I-42d ZnSnP2(101) on P63mc InN(11-20) / r2SCAN+rVV10 with HSE06 band edges / valence band lineup (ZnSnP₂ measured from InN) 1.23 eV / conduction band lineup (ZnSnP₂ measured from InN) 2.26 eV
ZrO₂ (001) (P4₂/nmc)/Ca₂Nb₂O₇ (110) (Fd-3m) heterojunction, fit 2 / r2SCAN+rVV10 with HSE06 band edges / valence band lineup (ZrO₂ measured from Ca₂Nb₂O₇) -1.38 eV / conduction band lineup (ZrO₂ measured from Ca₂Nb₂O₇) 1.39 eV
P21/c ZrO2(11-1) on Fm-3m Li2Te(110) / r2SCAN+rVV10 with HSE06 band edges / valence band lineup (ZrO₂ measured from Li₂Te) -2.74 eV / conduction band lineup (ZrO₂ measured from Li₂Te) -0.461 eV
TiS₃ (001) (P2₁/m)/TiO₂ (100) (P4₂/mnm) heterojunction / r2SCAN+rVV10 with HSE06 band edges / valence band lineup (TiS₃ measured from TiO₂) 2.42 eV / conduction band lineup (TiS₃ measured from TiO₂) 0.131 eV
BaSiO₃ (001) (P2₁2₁2₁)/CaMg₂Bi₂ (10-11) (P-3m1) heterojunction / r2SCAN+rVV10 with HSE06 band edges / valence band lineup (BaSiO₃ measured from CaMg₂Bi₂) -5.31 eV / conduction band lineup (BaSiO₃ measured from CaMg₂Bi₂) 0.576 eV
La₂O₃ (0001) (P-3m1)/PbTe (100) (Fm-3m) heterojunction / r2SCAN+rVV10 with HSE06 band edges / valence band lineup (La₂O₃ measured from PbTe) -2.24 eV / conduction band lineup (La₂O₃ measured from PbTe) 2.65 eV
SiB₃ (010) (Imma)/CuGaTe₂ (110) (I-42d) heterojunction / r2SCAN+rVV10 with HSE06 band edges / valence band lineup (SiB₃ measured from CuGaTe₂) -0.572 eV / conduction band lineup (SiB₃ measured from CuGaTe₂) 0.418 eV
VFeSb (100) (F-43m)/BaSnO₃ (100) (Pm-3m) heterojunction, fit 2 / r2SCAN+rVV10 with HSE06 band edges / valence band lineup (VFeSb measured from BaSnO₃) 2.72 eV / conduction band lineup (VFeSb measured from BaSnO₃) 1.58 eV
Pm-3m SrTiO3(100) on Fdd2 Au2O3(010), fit 3 / r2SCAN+rVV10 with HSE06 band edges / valence band lineup (SrTiO₃ measured from Au₂O₃) -0.321 eV / conduction band lineup (SrTiO₃ measured from Au₂O₃) 0.514 eV
B₆P (0001) (R-3m)/WSe₂ (0001) (P6₃/mmc) heterojunction / r2SCAN+rVV10 with HSE06 band edges / valence band lineup (B₆P measured from WSe₂) -1.26 eV / conduction band lineup (B₆P measured from WSe₂) 0.531 eV
CuGaSe₂ (110) (I-42d)/Ge (110) (Fd-3m) heterojunction / r2SCAN+rVV10 with HSE06 band edges / valence band lineup (CuGaSe₂ measured from Ge) -0.874 eV / conduction band lineup (CuGaSe₂ measured from Ge) -0.181 eV; vs expt.: the interface of Ge with CuGaSe2: valence band offset = 0.62 eV (in size, amorphous Ge on fractured CuGaSe2, staggered gaps, photoemission)
LiC (101) (Immm)/CuInSe₂ (110) (I-42d) heterojunction / r2SCAN+rVV10 with HSE06 band edges / valence band lineup (LiC measured from CuInSe₂) -2.83 eV / conduction band lineup (LiC measured from CuInSe₂) 1.07 eV